When the gas-phase reaction As(vinyl)Cl2 → AsCl2 + vinyl is calculated with ωB97M(2)//PBE0-D3(BJ) (remark: not checked against measurements), the enthalpy of bond dissociation at 298 K is 301.9 kJ mol⁻¹. We ran PBEsol on Si segregated to the coincidence interface between Ru(0001) and N-terminated wurtzite AlN(000-1) (one solute atom per 0.76 nm², matched at 4:3 surface cells, rotated by 30°, AlN strained by 0.5% and 0.5%) (remark: the same calculation in r2SCAN missed its lab check; an idealized interface, with no sites tried inside the AlN; includes a transfer of charge that parted faces wouldn't have) and found that its Rice-Wang strengthening energy per solute atom (positive = strengthening, negative = embrittling), solute remaining on the AlN surface is -3.04 eV. When the aqueous reaction H2O + Si(OH)3(OAl(OH)2(H2O)) → Si(OH)4 + Al(OH)3(H2O) (undissociated molecules at 1 mol/L in pure water, no explicit solvent) is calculated with DLPNO-CCSD(T)/CBS//B3LYP-D4 plus ωB97M-V/SMD solvation (remark: checked against only a few measurements), the Gibbs free energy of reaction at 25 °C is 17.4 kJ mol⁻¹. We ran HISS on vacant O site near the boundary between non-crystalline HfO2 and non-crystalline InGaZnO4 (6.3 Å into the amorphous InGaZnO4 from interface 1, at a site bonded to 2 Ga + 1 In) (remark: one site in one model; a metastable level in HSE06; includes a wider rearrangement of the stack; not converged with the cell's size; the same calculation in HSE06 missed its lab check) and found that its +1/0 trap level above the valence band edge of amorphous InGaZnO4 is 2.11 eV. When the gas-phase dissociative electron attachment e⁻ + Et2O → OEt⁻ + C2H5 (parent molecule: diethyl ether) is calculated with CCSD(T)//ωB97X-D3(BJ) (remark: not checked against measurements), the thermochemical onset at 0 K is 1.96 eV. We ran G₀W₀@r2SCAN + r2SCAN relaxation energies on copper in an interstitial position (Cu_i) in alpha-quartz silica (P3221) (remark: a lower state may be missing; less sure for a partly filled d or f shell; an unsure finite-size correction; the host's gap may be too narrow; not converged with the cell's size; not checked against measurements) and found that its (2+/+) CTL above the VBM is 2.69 eV. When an F atom (bonded to Ta of the surface; one of 2 alike) of reacted XeF2 (split into Xe (on Ta) and 2 × F (on Ta)) on bare cubic TaN(100), distorted (coverage 0.65 per nm²) is calculated with r2SCAN ΔSCF on r2SCAN+rVV10 geometries (remark: not checked against measurements; the thin slab distorts; the surface is metastable, as it has a lower form; the slab is probably too thin, so it may be 0.4 eV off; other products may be lower), the F 1s binding energy plus the adsorbate-free surface's work function minus the 1s binding energy of F bonded to Xe in gaseous XeF2 is -3.73 eV, the F 1s CLS in the initial-state approximation, relative to F bonded to Xe in gas-phase XeF2, after addition of the adsorbate-free slab's work function is -1.50 eV and the F 1s core-level shift minus its initial-state part, both relative to F bonded to Xe in gas-phase XeF2 and with the adsorbate-free surface work function added is -2.23 eV. We ran r2SCAN ΔSCF on r2SCAN+rVV10 geometries on a surface Al atom (bonded to 3 O, and to Cl of the adsorbate; 0.2 Å below the adsorbate-free surface's top heavy atom) beside intact adsorbed HfCl4 on pristine am-Al2O3 surface (coverage 0.90 per nm²) (remark: its lab check passed, but had no case like this; one small patch, and a learned potential made the glass; at best metastable, as a reacted form is lower) and found that its Al 2p3/2 relative binding energy (substrate line set to zero) is 0.05 eV, its initial-state term of ΔE_B(Al 2p3/2) relative to the substrate line is -0.06 eV and its final-state contribution to the Al 2p3/2 core-level shift relative to the substrate peak is 0.11 eV. When AlN in the flat-layer P6_3/mmc-type hexagonal structure (planarity imposed), with Zn on 4.17% and Si on 4.17% of cation sites (stress-free, one quasi-random Al44Zn2Si2N48 cell) is calculated with PBEsol (remark: not checked against measurements), the a-axis lattice parameter is 3.297 angstrom and the c-axis lattice constant is 4.164 angstrom. We ran PBEsol on randomly placed interstitial O atoms in MoSi2 (I4/mmm) (3.2 per 100 lattice sites) and found that its typical O–O nearest-neighbor distance is 5.06 angstrom, its typical nearest-neighbor distance from O to Mo is 2.05 angstrom, its typical nearest-neighbor distance from O to Si is 1.80 angstrom, its typical Mo–Mo nearest-neighbor distance is 3.17 angstrom, its typical nearest-neighbor distance from Mo to Si is 2.53 angstrom and its typical Si–Si nearest-neighbor distance is 2.58 angstrom. We ran DLPNO-CCSD(T)/CBS//B3LYP-D4 plus ωB97M-V/SMD solvation on the Si(NH2)2F-NH2 + H3O⁺ acid hydrolysis reaction in water (Si–N cleavage, silicon nitride cluster model) (3 further explicit waters, etchant at 1 mol/L, associative path) (remark: this method missed its lab check) and found that its Gibbs free energy of the fifth intermediate (adduct) relative to the separated reactants at 25 °C is -47.4 kJ mol⁻¹, its free energy at 25 °C of the 5th transition state, with 3 H transfers, taking the separated reactants as zero is -31.2 kJ mol⁻¹, its free energy of the sixth intermediate, an adduct, with respect to the isolated reactants at 25 °C is -125.7 kJ mol⁻¹, its ΔG(TS6, Si–N cleavage) vs. separated reactants at 25 °C is -88.3 kJ mol⁻¹ and its relative free energy of the product complex (PC) at 25 °C, with the sum of the isolated reactants set to zero is -126.0 kJ mol⁻¹. When interstitial O in ScAl (Pm-3m) (under 1 bar of O2, if no compound forms) is calculated with r2SCAN (remark: not checked against measurements; beyond the dilute limit, so only a formal value), the log₁₀ c_eq (dissolved O atoms per host atom, T = 100 °C) is 62.0, the log₁₀ c_eq (dissolved O atoms per host atom, T = 400 °C) is 32.4 and the log₁₀ c_eq (dissolved O atoms per host atom, T = 800 °C) is 18.8. When Cl at the Cu(111)/TiN(111) coincidence interface with Ti-terminated TiN (one solute atom per 0.66 nm², matched at 4:3 surface cells, rotated by 30°, TiN strained by -2.4% and -2.4%) is calculated with r2SCAN (remark: not checked against measurements; an idealized interface, with no sites tried inside the TiN; the conductor would break within itself first), the solute segregation energy to the free TiN fracture surface relative to a substitutional site in bulk Cu (negative if bound) is -5.48 eV. We ran RPBE on r2SCAN+rVV10 geometries on a polar Pca2_1 Hf0.5Zr0.5O2(001) slab between the (110) faces of two molybdenum electrodes shorted together (8 cation planes thick, ordered alloy, bcc Mo strained to fit the film, abrupt single-domain model, polarization counted from cubic fluorite, with 1/2 O removed and 1/2 F added for each outermost cation at its top interface, polarized away from the top interface) (remark: not checked against measurements; includes any change in the interface's reconstruction) and found that its energy change from the stoichiometric interface (relative to O2 and F2 at 0 K, uncorrected) is 0.33 eV per O replaced. When Li on Zn's site next to a vacancy of O in InGaZnO4 (P2/m) (Ga and Zn ordered in rows, charge 0, spin 1/2, on the O site with 3 In and 1 Zn at a mean 2.12 Å, about Cs symmetry, nucleus: Zn with 4 O at 1.97 to 2.03 Å, 4.85 Å from the atom with the most spin) is calculated with HSE06 (remark: this charge is never the stable one), the ⁶⁷Zn electric quadrupole coupling e²qQ/h is 6.25 MHz, the asymmetry parameter η is 0.31, the site spin magnetisation (Voronoi-cell integration) is 0.005 electrons, the s contribution to the site's PAW-sphere spin magnetisation is 0.002 electrons, the l = 1 component of the spin population in the atom's PAW sphere is 0.001 electrons and the N_d↑ − N_d↓ in the atom's PAW sphere is 0.001 electrons. We ran LAK on r2SCAN geometries on an In atom (bonded to 6 O; 3.22 Å from the defect) at an O vacancy holding one H (charge +1; as H on metal; the missing O was bonded to 3 In; nearest metals In at 2.0 Å, In at 2.2 Å, In at 2.2 Å, Ga at 3.0 Å and Zn at 3.1 Å) in amorphous 4:2:3 indium-gallium-zinc oxide (remark: such values missed their lab check, which had only other elements; a learned potential made the glass) and found that its C_Q (e²qQ/h) of ¹¹⁵In is -264 MHz.